First-principles data

According to r2SCAN-D4/SMD//B3LYP-D4, Si-H bond oxidation by aqueous peracetic acid (Si cluster model Si(SiH$_{3}$)F$_{2}$-H) (stepwise oxidative pathway, 1 M etchant, 3 added explicit waters) (remark: this method missed its lab check; the change with temperature is unreliable) has a base-10 logarithm of the per-bond Eyring rate in s⁻¹ at 80 °C and an etchant concentration of 1 mol L⁻¹ of 8.2.

At the LAK on r2SCAN geometries level, an O atom (bonded to 2 In, 1 Ga and 1 Zn; 2.70 Å from the defect) at an O vacancy (charge +2; the missing O was bonded to 3 In and 1 Ga; nearest metals In at 2.2 Å, In at 2.3 Å, In at 2.4 Å, Ga at 2.4 Å and In at 3.1 Å) in amorphous In-Ga-Zn oxide (In:Ga:Zn = 4:1:1) (remark: such values missed their lab check; a learned potential made the glass) shows a C_Q (e²qQ/h) of ¹⁷O of -2.36 MHz.

At the HSE level, interstitial N in diamond cubic Si (Fd-3m) (net spin 1 μB at charge 0 and 0 μB at charge -1, in a metastable form at charge 0) (remark: other motions may carry the capture; such barriers missed their lab check, and real ones can be far lower) shows a nonradiative hole capture barrier in the Marcus approximation, charge state -1 before capture of 0.09 eV.

At the rev-vdW-DF2 level, substitutional Ta on one Si site 6.1 Å below the Si-terminated CoSi$_{2}$(111) surface shows a vertical position of Ta above the clean surface's outermost atoms of -6.06 Å, a Ta offset from the lattice site of 0.03 Å, a Ta–Co NN distance of 2.37 Å, a Ta–Si NN distance of 2.72 Å, a net charge on tantalum (Bader partitioning) of 1.17 e and a maximum host-atom displacement of 0.18 Å.

According to GGA-PBEsol, TiO$_{2}$ in the rutile structure with Ti partially replaced by Lu and Ta (1 and 1, respectively, in 8 formula units) (most stable configuration found, cell and ions fully relaxed, Cm symmetry, ideal rutile axes (a ≤ b)) (remark: not checked against measurements; its symmetry isn't settled) has a unit-cell dimension a of 4.675 Å, a b of 4.675 Å, a length of lattice vector c of 3.011 Å, a V/f.u. of 32.89 Å^3 and a maximum angular distortion of the unit cell from 90° of 1.5 degrees.

According to r²SCAN, an O atom (bonded to 2 In, 1 Ga and 1 Zn; 2.65 Å from the defect) at an O vacancy holding one H (charge -1; as H on metal; the missing O was bonded to 2 In and 2 Zn; nearest metals In at 1.7 Å, Zn at 1.8 Å, In at 2.1 Å, Zn at 2.3 Å and Ga at 3.4 Å) in underdense amorphous InGaZnO$_{4}$ of density 5.24 g/cm³ (remark: such values missed their lab check; a learned potential made the glass; it may ionize in a larger cell; metals trap two of the electrons, and in HSE06 such forms are almost never as stable as charge +1; the sign means little, as η is near 1) has a C_Q (e²qQ/h) of ¹⁷O of -2.03 MHz and a η$_{Q}$ of 0.92.

According to r2SCAN-D4//ωB97X-D3(BJ), the gas-phase ion-pair formation e⁻ + ScH(NHMe)2 → Sc(NHMe)2⁺ + H⁻ + e⁻ (remark: not checked against measurements) has a thermochemical onset at 0 K of 7.78 eV.

According to transition-state theory on ωB97M-V//r2SCAN+rVV10, bis(acetylacetonato)dicarbonylruthenium adsorbed on amorphous SiO$_{2}$ with 4.1×10¹⁴ OH/cm² (in-plane cell area 1.45 nm², pressure of the gas 10 Pa) (remark: not checked against measurements; one patch of a glass that a learned potential made; the slab has a lower form) has a common logarithm of the fraction of sites occupied by the intact molecule at equilibrium at 250 °C, disregarding reactions of -3.9.

At the r2SCAN+rVV10 level, bis(ethylcyclopentadienyl)ruthenium adsorbed on a full inhibitor layer of acetic acid (bound by AcOH + OH* → C2H3O2* + H2O; 5.4 per nm²) on amorphous Al$_{2}$O$_{3}$ with 7.2×10¹⁴ OH/cm² (1.11 nm² supercell) (remark: crowded by its periodic images; one patch of a glass that a learned potential made; the reference layer relaxed to a lower form; the slab has a lower form) shows a minimum interatomic distance between H of the adsorbed molecule and O of the inhibitor layer of 2.27 Å, a vertical distance of the precursor's Ru above the undisturbed layer's highest heavy atom of 2.3 Å and a net charge of the adsorbed molecule by Bader charge analysis of 0.01 e.

At the PBE0-D3(BJ)/SMD//B3LYP-D4 level, Si–H bond cleavage in Si(OH)$_{3}$-H by OH⁻ in aqueous solution (with 3 extra explicit water molecules and 1 M etchant, via an associative route) (remark: this method missed its lab check) shows a Gibbs free energy of the reactant complex relative to the separated reactants at 25 °C of -9.0 kJ mol⁻¹, a Gibbs free energy of the first transition state (Si-O bond formation) relative to the separated reactants at 25 °C of 40.1 kJ mol⁻¹, a Gibbs free energy at 25 °C of adduct intermediate Int1 referenced to the infinitely separated reactants of 15.4 kJ mol⁻¹, a G(TS2) − G(separated reactants) for the Si–H bond-breaking step at 25 °C of 42.2 kJ mol⁻¹, a G(INT2) − G(separated reactants) at 25 °C (bond broken, new group on the center) of -2.0 kJ mol⁻¹ and a ΔG(TS3, H transfer) vs. separated reactants at 25 °C of 1.1 kJ mol⁻¹.

According to transition-state theory on r2SCAN+rVV10, the reaction Ru(EtCp)2 → C14H17Ru* + H* (by C-H scission; Ru(EtCp)2 = bis(ethylcyclopentadienyl)ruthenium) at a full inhibitor layer of 1-octanethiol (bound by OctSH → C8H17S* + ½ H2; 6.1 per nm²), less one molecule per cell, on clean Cu(111) (in-plane cell area 1.48 nm², pressure of the gas 10 Pa) (remark: not checked against measurements; a structure isn't fully relaxed; from a constrained structure, not a true saddle; with estimated vibrations) has a log₁₀ of the Arrhenius prefactor for the surface reaction starting from the adsorbed state, in s⁻¹, at 250 °C of 13.9 and a lg(k/s⁻¹) for the reaction starting from the adsorbed state, 250 °C of -21.3.

According to PBEsol on r2SCAN+rVV10 geometries, a rutile TiO$_{2}$ supercell (8 formula units) with 2 In substituting for Ti and 2 F for O (lowest arrangement found, stress-free, space group Amm2, the ideal rutile cell's axes a ≤ b) (remark: not checked against measurements) has an avg. Ti Born effective charge (BEC, aa component) of 5.80 e, an average Born dynamical charge of Ti along b of 5.80 e, a ⟨Z*$_{cc}$⟩ of Ti of 6.37 e, an avg. In Born effective charge (BEC, aa component) of 3.76 e, an average Born dynamical charge of In along b of 3.76 e and a ⟨Z*$_{cc}$⟩ of In of 3.73 e.

At the r²SCAN level, a normal Si-Si linkage near the interface of Si-lattice-matched strained Si$_{0.75}$Ge$_{0.25}$(001) with SiO$_{2}$ (in the Si$_{0.75}$Ge$_{0.25}$, 1.6 Å away from interface 1, site bonded to 1 oxygen and 3 silicon atoms) (remark: one site in one model; shallow levels aren't counted) shows a stable charge from the valence band maximum to the conduction band minimum of Si$_{0.75}$Ge$_{0.25}$ of 0.00 e.

According to GGA-PBEsol, atomic Si(ads) on the Si-terminated (112) plane of ThSi$_{2}$-type LaSi$_{2}$ (bulk-truncated surface, most stable termination) (remark: not checked against measurements; this ideal face wouldn't be stable in equilibrium) has an E$_{form}$^eff (T = 300 °C, vs. bulk crystal at exact stoichiometry) of -0.05 eV.

According to HSE06 ΔSCF on r2SCAN+rVV10 geometries, a surface Ga atom (bonded to 3 N, and to O of the adsorbate; level with the adsorbate-free surface's top heavy atom) beside the adsorbed product of the step MoO2Cl2 → MoO2Cl* + Cl* on pristine GaN(10$\bar{1}$0) (adsorbed at an areal density of 1.01/nm²) (remark: its lab check passed, but had no case like this; its calibration, in a metal, may not carry over; the product may have lower forms) has a Ga 2p3/2 core-level binding energy (CLBE, from the surface's pre-adsorption vacuum level, aligned to one measured peak) of 1121.71 eV.

At the RPBE ΔSCF on r2SCAN+rVV10 geometries level, a C atom (bonded to 3 H and O) of intact adsorbed SiMe3(OMe) on (110) surface of molybdenum with a 2×1 superstructure of oxygen in threefold hollows at half-monolayer coverage (adsorbed at an areal density of 0.89/nm²) (remark: not checked against measurements; at best metastable, as a reacted form is lower) shows a core-level C 1s binding-energy shift (relative to C bonded to 3 H and O in gaseous SiMe3(OMe), after adding the adsorbate-free surface's work function) of -1.00 eV.

According to r2SCAN ΔSCF on r2SCAN+rVV10 geometries, a surface Ti atom (bonded to 8 Si, and to N of the adsorbate; 0.1 Å above the adsorbate-free surface's top heavy atom) beside intact adsorbed SiMe2(NMe2)2 on clean C54 TiSi$_{2}$(001) surface (adsorbed at an areal density of 0.64/nm²) (remark: its lab check passed, but had no case like this; the thin slab distorts; the surface is metastable, as it has a lower form; its calibration, in a metal, may not carry over) has a BE(Ti 2p3/2) relative to the Fermi edge with single-line experimental calibration of 454.11 eV.

At the transition-state theory on rev-vdW-DF2//r2SCAN+rVV10 level, the ligand transfer O* + MoF6 → O-MoF5* + F*, which hands F to a top Zn atom (originally bonded to 3 O) on clean wurtzite ZnO(10$\bar{1}$0) surface (1.34 nm² surface cell) (remark: not checked against measurements; a higher saddle may lie on the way; the saddle may be that of another motion) shows a log10 k (k in s⁻¹) at 150 °C, starting from the adsorbed state of 10.3, a log10 k (k in s⁻¹) at 250 °C, starting from the adsorbed state of 10.8 and a log10 k (k in s⁻¹) at 350 °C, starting from the adsorbed state of 11.2.

According to CCSD(T)//ωB97X-D3(BJ), gas-phase negative ion formation via e⁻ + SnH$_{3}$F → SnH$_{2}$F + H⁻ (remark: not checked against measurements) has a thermochemical onset at 0 K of 2.49 eV.

At the rev-vdW-DF2 level, Pb grown pseudomorphically on Zr(0001) (remark: the same calculation in r2SCAN+rVV10 missed its lab check on wetting) shows an energy cost per film atom of growing monolayer 1 from strain-free bulk metal (negative when wetting is favoured) of -0.71 eV, an energy per atom to add ML 2, referenced to strain-free bulk metal of 0.27 eV, a Δγ for the first monolayer, bulk-metal reference of -1.28 J/m² and an energy per atom to bury the first monolayer beneath the top substrate layer of 0.74 eV.

At the ωB97M-V//ωB97X-D3(BJ) level, the product complex of the gas-phase ligand exchange Pt(acac)2 + AlH(CH3)2 → PtH(acac) + Al(acac)(CH3)2 (singlet; acac: acetylacetonate) (remark: not checked against measurements) shows a ΔH_298 with respect to the isolated reactants of -278.2 kJ mol⁻¹.

At the DD-PBE0 on r2SCAN geometries level, a single Ge impurity atom in fluorosilicate glass (FSG) (SiOF) with 7% F (q = +1, cell-to-cell mean) (remark: not checked against measurements; the glass is a bond-switching model) shows a diffusion barrier for 10 Å of travel starting at the global-minimum site of 0.75 eV.

According to r2SCAN-D4//ωB97X-D3(BJ), the electron-induced ion-pair dissociation of gaseous Si$_{2}$H$_{5}$Cl into SiH$_{3}$⁺ and SiH$_{2}$Cl⁻ (parent molecule: chlorodisilane) (remark: not checked against measurements) has a thermochemical onset at 0 K of 9.65 eV.

According to PBEsol ΔSCF on r2SCAN+rVV10 geometries, an S atom (bonded to H and C, and to Ru of the surface; donating an H bond to O) of intact adsorbed MeSH on O(2×2)/Ru(0001) surface with hcp-site O at 1/4 ML coverage (adsorbed at an areal density of 0.99/nm²) (remark: its lab check passed, but had no case like this) has a BE(S 2p3/2) relative to the Fermi edge with single-line experimental calibration of 163.41 eV.

According to ωB97M-V//ωB97X-D3(BJ), gas-phase Cl⁻ elimination from HOCl⁻ (a complex of weakly interacting fragments) to form OH (remark: not checked against measurements) has a ΔE$_{diss}$(0 K) of 0.76 eV.

At the HSE level, an N vacancy near the Si$_{3}$N$_{4}$/GaN interface, polar faces of GaN (d = 1.4 Å from interface 1 into GaN, (0001) Ga-face of GaN abutting Si$_{3}$N$_{4}$, NN: 4 Ga) (remark: one site in one model; shallow levels aren't counted) shows a stable charge state q at E$_{F}$ = E$_{V}$ (GaN) of 3 e and a charge state with the lowest formation energy for E$_{F}$ at the CBM of GaN of -1 e.

At the PBEsol + Boltzmann transport with a constant mean free path level, LaPdCd (P-62m) (r2SCAN structure) (remark: the same calculation in r2SCAN missed its lab check) shows an ordinary low-field Hall coefficient R$_{H}$ for B ∥ a at 295 K (negative for electrons) of -1.40 ×10⁻¹⁰ m³/C, an ordinary weak-field Hall coefficient at 295 K with the field along the c axis (negative for electron-like carriers) of -1.88 ×10⁻¹⁰ m³/C and an orientationally averaged weak-field ordinary Hall coefficient at 295 K of -1.56 ×10⁻¹⁰ m³/C.

According to LAK on r2SCAN geometries, Ga-doped SiGe (F-43m, 6.25% of Ge sites substituted, 1.5×10²¹ cm⁻³) (ordered alloy supercell, periodic charge-neutral doping, pristine r2SCAN lattice constants, SOC not included) (remark: the same calculation in HSE06 missed its lab check) has a calculated bandgap shift upon doping, measured between the host-like band edges of -0.076 eV.

According to HSE06 on r2SCAN+rVV10 geometries, AbC AcB-stacked antiparallel bilayer ZrSe$_{2}$ (anion sites in capitals, lowest plane first, at a biaxial strain of -4%) (remark: not checked against measurements) has a zone-center VBM energy with the top-side vacuum level set to zero of -5.644 eV, a fraction of the VBM state localized on layer 1 from the bottom of 82 %, a fraction of the VBM state localized on layer 2 from the bottom of 18 %, a conduction band minimum at M relative to the top vacuum level of -5.157 eV, a proportion of the conduction-band-edge state localised in layer 1 from the bottom of 2 % and a proportion of the conduction-band-edge state localised in layer 2 from the bottom of 98 %.

According to rev-vdW-DF2, an ordered monolayer of the phosphonic acid C4H11O3P (R-PO(OH)2 → RPO3* + H2, R = butyl) on clean TiN(100) (remark: not checked against measurements; a small difference, which magnifies errors) has a differential reaction energy per molecule from 3.20 to 3.74 molecules/nm² (negative = favorable) of -0.7 eV and a differential reaction energy per molecule from 3.74 to 4.48 molecules/nm² (negative = favorable) of -2.2 eV.

At the ωB97M-V//ωB97X-D3(BJ) level, gas-phase elimination of atomic hydrogen from CHF$_{2}$⁺ yielding CF$_{2}$⁺ (remark: not checked against measurements) shows a ΔE$_{diss}$(0 K) of 5.42 eV.

According to PBEsol at r2SCAN's lattice, a complex of a carbon dopant on an oxygen site and a nitrogen dopant on an oxygen site in monoclinic HfO$_{2}$ (P2$_{1}$/c, monoclinic) (C1-symmetric defect at the 3-fold O site, q = +1) has a C-N bond distance at the defect site of 1.293 Å.